DFT results

crystal & symmetry & system & method & longest Sn–X distance (X = first-shell neighbor) [angstrom] & lattice strain Δd/d$_0$ of the (001) planes [%] \\
\hline
Sn$_3$PbO$_8$ & Pm & biaxial ε$_∥$ = -2%, (001) plane & DFT-r2SCAN & 2.719 & 5.126 \\